Simulation summary

Task: estimate the DFT-r2SCAN result for CuNbO3 (C2/m) (+2.4% biaxial strain in the (001) plane).
Answer: strain energy 4.998 meV per atom and mean biaxial stress (tension positive) 2.400 GPa

Q: What does HISS+SOC give for In3Ga3P4Sb2 (P3m1) (applied [11-20]–[1-100] shear of +3%) (remark: doubtful: the result may have an error that comes from the set-up or the analysis)?
A: The strain energy is 3.848 meV per atom and the tangential stress is 1.452 GPa.

Task: estimate the GFN1-xTB (tight binding) result for Al6As5Sb (P3m1) (-3% biaxial strain in the (0001) plane).
Answer: strain energy 17.06 meV per atom and mean biaxial stress (tension positive) -4.270 GPa

Task: estimate the GFN1-xTB (tight binding) result for Ga3P2As (P3m1) (under biaxial strain of +3% in the (0001) plane, other dimensions fixed).
Answer: strain energy 18.78 meV per atom and mean biaxial stress (tension positive) 4.059 GPa

Q: What does r2SCAN+D3(BJ) give for Ca2AsPS6 (R3) (+1% biaxial strain in the (0001) plane)?
A: The strain energy is 1.346 meV per atom and the mean biaxial stress (tension positive) is 0.892 GPa.

Q: What does PET-OMat-S (machine-learned potential) give for AgF2 (P21/c) (under biaxial strain of +1% in the (001) plane, other dimensions fixed)?
A: The strain energy is 0.837 meV per atom and the mean biaxial stress (tension positive) is 0.801 GPa.

Task: estimate the CHGNet 0.3.0 (machine-learned potential) result for Bi5SbWO12 (P1) (under biaxial strain of +4.5% in the (010) plane, other dimensions fixed).
Answer: strain energy 21.51 meV per atom and mean biaxial stress (tension positive) 3.379 GPa

Q: What does DFT-r2SCAN give for wolframite InTaO4 (P2/c) (+4.5% shear strain between [100] and [010])?
A: The strain energy is 5.751 meV per atom and the tangential stress is 3.378 GPa.

Q: What does DFT-r2SCAN give for ordered In0.6Ga0.4As0.8Sb0.2 (R3m) ((0001) in-plane biaxial strain of -1%)?
A: The strain energy is 2.106 meV per atom and the mean biaxial stress (tension positive) is -1.245 GPa.

Task: estimate the DFT-PBEsol result for ordered Sn0.4Ge0.6S0.4Se0.6 (R3m) (-0.75% uniaxial strain parallel to [0001]) (remark: doubtful: it relaxed to a cell whose proportions differ from the given one's by over 8%).
Answer: strain energy 0.162 meV per atom and longitudinal stress in uniaxial tension (+) or compression (−) -0.316 GPa

Q: What does DFT (LDA) give for ordered In0.5Ga0.5Te (P3m1) ((0001) in-plane biaxial strain of +2.4%)?
A: The strain energy is 7.443 meV per atom and the mean biaxial stress (tension positive) is 1.597 GPa.

Q: What does MACE-MPA-0+D3(BJ) (machine-learned potential) give for YBiO2I2 (P4mm) ((001) in-plane biaxial strain of +1%)?
A: The strain energy is 2.001 meV per atom and the mean biaxial stress (tension positive) is 1.315 GPa.

Task: estimate the PET-MAD-S 1.6 (machine-learned potential) result for ordered In0.2Ga0.8P0.8Sb0.2 (R3m) (applied [11-20]–[1-100] shear of +4.5%).
Answer: strain energy 6.078 meV per atom and tangential stress 1.896 GPa

Task: estimate the SOGGA11 result for rutile GeO2 (P42/mnm) (+3% shear strain between [001] and [110]).
Answer: strain energy 3.837 meV per atom and tangential stress 4.285 GPa

Task: estimate the DFT (LDA) result for ε-InSe (P-6m2) (+1.5% uniaxial strain along [11-20]).
Answer: strain energy 1.079 meV per atom and longitudinal stress in uniaxial tension (+) or compression (−) 0.837 GPa

Q: What does optB88-vdW give for CsY2TlSe4 (P-6m2) (+1% uniaxial strain parallel to [0001])?
A: The strain energy is 0.561 meV per atom and the longitudinal stress in uniaxial tension (+) or compression (−) is 0.609 GPa.

Task: estimate the GFN1-xTB (tight binding) result for 3R-MoSe2 (R3m) (-2.4% uniaxial strain along [0001]) (remark: doubtful: it relaxed to a cell whose proportions differ from the given one's by over 8%).
Answer: strain energy 2.647 meV per atom and longitudinal stress in uniaxial tension (+) or compression (−) -1.872 GPa

Q: What does MACE-MPA-0 (machine-learned potential) give for GeS2 (I-42d) ((110) in-plane biaxial strain of -1.2%)?
A: The strain energy is 0.898 meV per atom and the mean biaxial stress (tension positive) is -0.471 GPa.

Task: estimate the PET-OMat-S (machine-learned potential) result for MgGeN2 (I-42d) ((110) in-plane biaxial strain of -2.4%).
Answer: strain energy 11.94 meV per atom and mean biaxial stress (tension positive) -6.468 GPa

Q: What does r2SCAN+SOC give for HgZnSSe (R3m) (-1.5% biaxial strain in the (0001) plane)?
A: The strain energy is 3.432 meV per atom and the mean biaxial stress (tension positive) is -1.528 GPa.

Task: estimate the GFN1-xTB (tight binding) result for ordered AlAs0.8Sb0.2 (I-4) (-0.8% uniaxial strain parallel to [001]).
Answer: strain energy 0.190 meV per atom and longitudinal stress in uniaxial tension (+) or compression (−) -0.338 GPa

Task: estimate the PET-OMat-S (machine-learned potential) result for La4PAsSb2 (P2/m) (-0.5% uniaxial strain along [001]).
Answer: strain energy 0.154 meV per atom and longitudinal stress in uniaxial tension (+) or compression (−) -0.317 GPa

Q: What does DFT (LDA) give for hexagonal CdSe (under biaxial strain of +2% in the (10-10) plane, other dimensions fixed)?
A: The strain energy is 8.208 meV per atom and the mean biaxial stress (tension positive) is 2.288 GPa.

Task: estimate the MACE-MPA-0+D3(BJ) (machine-learned potential) result for wolframite-type GaTaO4 (P2/c) ((001) in-plane biaxial strain of -2.4%).
Answer: strain energy 14.34 meV per atom and mean biaxial stress (tension positive) -9.204 GPa